| Crystal | Symmetry | System | Theory | Remark | Result |
|---|---|---|---|---|---|
| gas-phase dissociative ionization e⁻ + GeMe3(Me-amd) → GeMe2(Me-amd)⁺ + CH3 + 2 e⁻ | - | Me-amd: N,N'-dimethylacetamidinato | B2GP-PLYP-D3(BJ)//ωB97X-D3(BJ) | not checked against measurements | thermochemical threshold energy at 0 K 7.60 eV |
| CuAl2 | I4/mcm | Sn migration by the vacancy mechanism, on Al's site, paired with a vacancy of Al | RPBE on r2SCAN geometries | the same calculation in r2SCAN missed its lab check; an upper bound | activation energy of diffusion at a fixed vacancy concentration 0.46 eV |
| N on O's site in amorphous In-Ga-Zn oxide (In:Ga:Zn = 2:1:3) | - | at an O site originally bonded to Ga at 1.86 Å, Zn at 1.99 Å, Zn at 2.07 Å, In at 2.24 Å | HSE06 (relaxed in HSE06) | a learned potential made the glass; not checked against measurements, and a related check on crystals missed; the RPA puts such levels lower in energy; one site in one model | transition level below conduction band (+1/-1) 1.24 eV |
| aqueous cleavage of the Si-O bond of Si(OH)3-OB(OH)3⁻ (a cluster model of borosilicate glass) by HF with H3O⁺ | - | 3 additional explicit water molecules, 1 M preassociated etchant, associative pathway | ωB97M-V/SMD//B3LYP-D4 | this method missed its lab check | Gibbs energy barrier at 25 °C (largest rise from the reactants or any minimum reached first) 50.2 kJ/mol; log10 of the Eyring rate per bond in s⁻¹ (25 °C, 1 mol/L of preassociated etchant) 4.0 |
| bare RuAl(110) | - | Cl atom (bonded to Al and 2 Ru of the surface) of reacted AlMe2Cl (split into C2H6Al (on Ru) and Cl (on Al and Ru)), coverage 1.00 per nm² | r2SCAN on r2SCAN+rVV10 geometries | other products may be lower | Bader charge of Cl (ground state) -0.66 e; Bader charge of Cl (with the core hole, counting its charge) -0.12 e; adsorbate's gain of Bader electrons with the core hole (which overstates the charge transfer) 0.53 |
| gaseous CH2ICHO | - | - | PBE0-D3(BJ) | - | C-O distance 1.20 Å; shortest C-H distance 1.090 Å; longest C-H distance 1.11 Å; C-C distance 1.50 Å; C-I distance 2.14 Å |
| clean (001) face of TiSi2 in the C54 structure | - | N atom (bonded to 2 C and Hf, and to Ti of the surface; one of 2 alike) of intact adsorbed Hf(NMe2)4, coverage = 0.64/nm2 | PBEsol ΔSCF on r2SCAN+rVV10 geometries | its lab check passed, but had no case like this; the thin slab distorts; the surface is metastable, as it has a lower form | core-level N 1s binding energy (from the Fermi level, calibrated to one measured line) 398.47 eV |
| clean Si(001)-(2×1) with one subsurface Sn atom just below the reaction site | - | reaction AsH3(g) → AsH2* + H* (dissociative adsorption) at the two atoms of one dimer (bare Si and bare Si), A = 2.36 nm² per surface cell | r2SCAN+rVV10 | this method missed its lab check on barriers | transition-state energy (relative to the separated reactants) -0.40 eV; reverse barrier 2.09 eV |
| clean (0001) surface of ruthenium | - | tetrakis(dimethylamido)hafnium adsorbed on a full inhibitor layer of C6H6 (bound by C6H6 → C6H6*; 2.5 per nm²), A = 1.57 nm² per cell | r2SCAN+rVV10 | not checked against measurements | molecular adsorption energy (negative if bound) -0.85 eV |
| amorphous Ga2O3 | - | Ga atom (bonded to 4 O at 1.83 to 1.87 Å) (the highest in coupling of 3 such), defect-free, quenched sample 1 | r²SCAN | such values missed their lab check; a learned potential made the glass | quadrupole coupling C_Q of ⁷¹Ga -12.9 MHz; field-gradient asymmetry η 0.69 |
| a-In–Ga–Zn–O with cation ratio In:Ga:Zn = 1:4:1 | - | O atom (bonded to 4 Ga at 1.95 to 2.12 Å), non-defective cell, melt-quench realization 2 | r2SCAN with semicore states | such values missed their lab check; a learned potential made the glass | quadrupole coupling C_Q of ¹⁷O 3.14 MHz |
| amorphous WO3 with 4.1 OH per nm² (a model of tungsten's native oxide) | - | HfCl4 adsorbed on a full inhibitor layer of (dimethylamino)trimethylsilane (bound by SiMe3(NMe2) + H* → SiC3H9* + C2H7N; 2.7 per nm²), 1.46 nm² cell | transition-state theory on ωB97M-V//r2SCAN+rVV10 | not checked against measurements; one patch of a glass that a learned potential made; with estimated vibrations | log10 of the rate constant of molecular desorption in s⁻¹ (150 °C) 12.1; log10 of the rate constant of molecular desorption in s⁻¹ (250 °C) 13.0 |
| a-In–Ga–Zn–O with cation ratio In:Ga:Zn = 1:1:2 | - | Zn atom (neighbours O at 1.95, 1.98 and 2.11 Å; nearest metal Zn at 2.73 Å; 2.84 Å from the defect) with the most spin in its sphere at an O vacancy holding one H (charge 0; as H on metal; the missing O was bonded to 1 Ga and 2 Zn; nearest metals Ga at 1.8 Å, Zn at 2.1 Å, Zn at 2.7 Å, Zn at 2.8 Å and Zn at 3.7 Å) | r²SCAN | not checked against measurements; a learned potential made the glass; it may ionize in a larger cell; the isotropic part lacks core polarization; this form is never the stable one in HSE06 | isotropic ⁶⁷Zn hyperfine coupling 424 MHz; principal ⁶⁷Zn hyperfine value (smallest in size) 415 MHz; principal ⁶⁷Zn hyperfine value (middle in size) 416 MHz; principal ⁶⁷Zn hyperfine value (largest in size) 441 MHz |
| O3* → O2* + O* on Ir(211) | - | - | harmonic transition-state theory on rev-vdW-DF2 | this method missed its lab check on barriers; it probably has a faster way to split; no saddle, as the path falls straight to the products | log10 of the backward rate constant in s⁻¹ (300 °C, per site at unit coverages) -11.9; log10 of the reaction probability per collision from the gas (300 °C) 0.0 |
| Cu2O(100) with 5.6 bridging OH per nm² (a model of copper's native oxide) | - | reaction Hf(NMe2)4 → Hf(NMe2)3* + NMe2* (Hf(NMe2)4 = tetrakis(dimethylamido)hafnium) at a full inhibitor layer of 3-hexyne (bound by hexyne + H* → C6H11*; 2.8 per nm²), 1.43 nm² cell | optB88-vdW//r2SCAN+rVV10 | not checked against measurements; a higher saddle may lie on the way; an unconfirmed saddle | transition-state energy (relative to the separated reactants) 1.63 eV; activation barrier (from the adsorbed state) 2.41 eV |
| bare TiN(100) surface | - | F atom (bonded to W; one of 2 alike) of intact adsorbed WF6, coverage = 0.86/nm2 | r2SCAN on r2SCAN+rVV10 geometries | - | Bader charge of F (ground state) -0.62 e; Bader charge of F (with the core hole, counting its charge) 0.02 e; adsorbate's gain of Bader electrons with the core hole (which overstates the charge transfer) 0.86; range of the initial-state F 1s shifts over the like atoms (highest less lowest) 0.20 eV |